Simulation summary

WC gives AgInCl4 (C2/m) a me* of 0.46 m0.

DFT-PBEsol gives trigonal Cd3Be3SSe5 (P3m1) a me* of 0.14 m0.

DFT (LDA) gives orthorhombic NbW2ReS8 (Pmm2) a me* of 0.65 m0.

DFT (r2SCAN) gives tetragonal PbSrSn2O6 (I-42m) a me* of 0.39 m0.

GLLB-SC predicts that příbramite (CuSbSe2) (Pnma) (+3% biaxial strain in the (001) plane, other dimensions held) has a me* of 0.37 m0.

GLLB-SC predicts that Ge3SiO8 (P2) (-0.5% biaxial strain in the (001) plane) has a me* of 0.32 m0.

revPBE gives rhombohedral Pb2ZrSnO6 (R3m) a me* of 0.37 m0.

GLLB-SC gives orthorhombic ZrSi2O6 (C222) (lattice parameters set to GeSi2O6 values) a me* of 0.82 m0.

DFT-PBEsol gives tetragonal YPaO4 (I4_1/amd) ((001) in-plane biaxial strain of +4.5%) a me* of 2.44 m0.

DFT-PBE gives monoclinic GeSi2N4 (P2_1/m) (+1% [001] uniaxial strain) a me* of 0.42 m0.

DFT-PBEsol predicts that tetragonal Hf2ZrTiO8 (P-42m) (+2.4% biaxial (001) strain at constant perpendicular cell length) (remark: doubtful) has a me* of 2.67 m0.

DFT-PBEsol gives sulvanite Cu3NbS4 (P-43m) (+1% uniaxial strain along [001]) a me* of 1.18 m0.

GLLB-SC predicts that monoclinic Al4P3As (Cm) (-1.2% [010] uniaxial strain) has a me* of 0.33 m0.

DFT-PBE gives InGaAlN3 (Cm) a me* of 0.15 m0.

revPBE gives orthorhombic HfTi3O8 (Pmmm) (remark: doubtful) a me* of 0.97 m0.

DFT (r2SCAN) predicts that monoclinic Sc3InAl2N6 (C2) (-3% [001] uniaxial strain) has a me* of 0.48 m0.

DFT-PBE gives trigonal CdZn5S4Se2 (P3m1) (uniaxially strained by +1.6% along [1-100], zero transverse strain) a me* of 0.13 m0.

mBJ predicts that tetragonal lutetium tantalate (P-4m2) (remark: doubtful) has a me* of 0.98 m0.

DFT-PBEsol gives fluorite calcium fluoride a me* of 0.55 m0.

vdW-DF-C09 predicts that cubic perovskite lead metastannate (Pm-3m) (+1% [001] uniaxial strain) has a me* of 0.22 m0.

PBE+D3(BJ) predicts that CdZrO2Br2 (P4mm) has a me* of 0.41 m0.

DFT (LDA) gives orthorhombic Ga7P6As (Imm2) a me* of 0.08 m0.

DFT-PBEsol predicts that orthorhombic PbCdSSe (Pmm2) (remark: doubtful) has a me* of 0.44 m0.

DFT-PBE gives monoclinic Mg4ZnCdO6 (Pm) ((001) in-plane biaxial strain of -1%) a me* of 0.29 m0.

DFT-PBEsol gives HfGeSi2O8 (I-4m2) (+1% biaxial strain in the (110) plane) a me* of 0.36 m0.

DFT (LDA) predicts that trigonal YGa5N6 (P3m1) has a me* of 0.20 m0.

DFT (LDA) predicts that In2GaAlO6 (Cm) (-2% biaxial strain in the (001) plane) has a me* of 0.22 m0.

WC gives Li2HfF6 (P-31m) (remark: doubtful) a me* of 4.01 m0.

WC gives rhombohedral ScInGa2O6 (R3) a me* of 0.29 m0.

DFT-PBEsol gives monoclinic Ge3Si13 (Cm) a me* of 0.26 m0.

mBJ gives cubic perovskite potassium nickel trifluoride (uniaxially strained by +2.4% along [110], zero transverse strain) (remark: doubtful) a me* of 3.04 m0.

optB88-vdW gives lithium formate monohydrate (LiCH3O3) ((001) in-plane biaxial strain of -1%) a me* of 2.87 m0.